r2SCAN gives Pt$_2$AuGa$_2$ [P4/mbm, no. 127] a unit-cell parameter a of 7.440 Å, a unit-cell parameter c of 2.838 Å, a density of 15.36 g/cm^3, a mean nearest-neighbour (NN) spacing of 2.610 Å and a shortest interatomic distance of 2.552 Å.
r2SCAN predicts that I substituting for Te (site 3 of 3) in MgZn2Te3 [Cc] (1 in 18) has a unit-cell parameter a of 7.674 Å, a unit-cell edge length b of 13.26 Å, a unit-cell parameter c of 7.652 Å, a ⟨d$_{NN}$⟩ (dopant site, 4-fold coordination) of 2.946 Å and a relative variation of the volume per atom of 1.577 %.
r2SCAN gives HfZr$_4$CN$_4$ [I4mm, no. 107] a unit-cell parameter a of 3.252 Å and a unit-cell parameter c of 23.01 Å.
r2SCAN+D3(BJ) gives WSSe [Pm, no. 6] a unit-cell parameter a of 5.595 Å, a unit-cell edge length b of 3.232 Å and a unit-cell parameter c of 12.79 Å.